Calculated properties

Compound  System  Theory  Remark  Spacing between the facing atomic planes of layers 1 and 2 (from the bottom) [Å]  Spacing between the facing atomic planes of layers 2 and 3 (from the bottom) [Å]  Spacing between the facing atomic planes of layers 3 and 4 (from the bottom) [Å]  Spacing between the facing atomic planes of layers 4 and 5 (from the bottom) [Å]
5-layer stack of H-MoTe2 in AbA CaC BcB CaC AbA stacking  stacking listed bottom to top, anions in uppercase  rev-vdW-DF2  not checked against measurements; sensitive to the choice of valence shells  3.439  3.444  3.444  3.439
5-layer stack of InSe in AbbA CaaC AbbA BccB CaaC stacking  stacking listed bottom to top, anions in uppercase  rev-vdW-DF2  not checked against measurements; sensitive to the choice of valence shells  3.012  3.006  3.005  3.010